Formula  Symmetry  Theory  Result  experimental value
Al3Na3P4  P-43m  r²SCANh  magnetization M 0.00 μ_B/atom  -
chalcopyrite silver aluminum selenide  -  r²SCAN+D4  calculated density 5.00 g/cc; energy above the lowest-energy combination of other phases -44 meV atom⁻¹  density 5.07 g/cm³ (chalcopyrite, X-ray)
Ba2InSbO6  Fm-3m  r²SCANh  calculated Eg 2.64 eV  -
DySiS3  R-3  r²SCAN+rVV10  V/N 23.5 Å^3/atom  -
RePdKO5  Imma  r²SCAN  V/N 14.2 Å^3/atom  -
MnBi2S4  P-1  GGA-PBE  formation energy from the elements -0.42 eV atom⁻¹  -
AlSrSi  P-6m2  r²SCAN  calculated density 3.18 g/cc; energy above the lowest-energy combination of other phases -35 meV atom⁻¹; crystal binding energy relative to isolated atoms 3.82 eV atom⁻¹; total DOS at the Fermi energy 0.38 per eV per atom  -
NbCu2KS4  P-42m  HSEsol  calculated lowest direct bandgap 3.07 eV; calculated density 2.90 g/cc  -